| Compound | Space group | Case | Method | Remark | Surface energy [J/m2] |
|---|---|---|---|---|---|
| Ca4RuN4 | P-1 | (100) surface | r2SCAN | - | 0.93 |
| SrTiO3 (01-12) surface | R-3 | - | r2SCAN | - | 0.75 |
| ordered Mg0.75Zn0.25Se (230) surface | Pmn2_1 | - | r2SCAN | - | 0.46 |
| Pd5Au5In2 (311) surface | C2/m | - | r2SCAN | - | 1.10 |
| Ho5Si3C (10-12) surface | P6_3/mcm | - | r2SCAN | - | 1.16 |
| alpha-CdCrO4 (112) surface | - | spin-restricted | r2SCAN | - | 0.45 |
| Sr9Pb3O2 (10-10) surface | P-3m1 | - | r2SCAN | - | 0.60 |
| Mn2NbS6 (001) surface | C2/m | - | r²SCAN+rVV10 | - | 0.17 |
| Mn5Fe (131) surface | Cmmm | - | r2SCAN | - | 1.86 |
| AgCd2GaSe2S2 (11-1) surface | Cm | - | r²SCAN+rVV10 | - | 0.37 |
| TlMo3Se3 (10-10) surface | P6_3/m | - | r2SCAN | - | 0.14 |
| TiVC | I-42d | (310) surface | PBEsol | - | 2.83 |
| Fe6GaAl5 (20-3) surface | C2/m | - | r2SCAN | - | 1.87 |
| NaMgF3 | Pnma | (100) surface | r²SCAN+rVV10 | - | 0.93 |
| AuScW2O8 (012) surface | P2/c | - | r2SCAN | - | 0.34 |
| La4O4S3 (013) surface | Amm2 | - | r²SCAN+rVV10 | - | 0.92 |
| ZrNb2Fe9 (0001) surface | R-3m | - | r2SCAN | - | 2.42 |
| La4Pt3Si (111) surface | Pmm2 | - | r²SCAN+rVV10 | - | 1.07 |
| Ta4N5 (100) surface | I4/m | - | r²SCAN+rVV10 | - | 2.25 |
| Fe2GeO5 (1-10) surface | P-1 | - | r2SCAN | - | 1.00 |
| zinc blende Ge0.5Si0.5 (311) surface | - | - | r2SCAN | may be polar | 1.53 |
| Ba24Sn7RuO40 (100) surface | C2 | - | r2SCAN | - | 0.74 |
| CuNiMnO4 (013) surface | Imma | - | r²SCAN+U | - | 1.62 |
| NiPdSb6 (010) surface | C2/m | spin-restricted | r²SCAN+rVV10 | - | 0.68 |